DFT results

the reaction PF* → F* + P* on Al/Co-terminated CoAl(110) by rev-vdW-DF2 (remark: not checked against measurements) → reaction energy relative to isolated adsorbed species, without coadsorbate interactions -0.44 eV
Mo (110), bare, reaction MoCl5 → MoCl4* + Cl* at a full inhibitor layer of methanesulfonic acid (bound by MeSO3H → CH3SO3* + ½ H2; 5.9 per nm²), less one molecule per cell,, lateral cell area: 1.54 nm² by r2SCAN+rVV10 (remark: not checked against measurements; the reference layer relaxed to a lower form) → reaction energy before product desorption, relative to the separated reactants -1.57 eV
amorphous Si3N4 with 4.3 NH2 and 4.3 NH per nm², reaction Hf(NMe2)4 → HfC8H24N4* (in which the surface's N-Si bond parts; Hf(NMe2)4 = tetrakis(dimethylamido)hafnium), 1.16 nm² cell by r2SCAN+rVV10 (remark: not checked against measurements; its edge-sharing tetrahedra may be unusually reactive; one patch of a glass that a learned potential made; other bonds change too; the slab has a lower form) → reaction energy from the separated reactants to the adsorbed products, with the surface annealed -2.14 eV
CCHC* + CHC* formation from CCHCCHC* on the (210) plane of TiSi with a terminating Si layer (unit cell edges b < c < a) by RPBE//rev-vdW-DF2 (remark: not checked against measurements) → reaction energy relative to isolated adsorbed species, without coadsorbate interactions 0.44 eV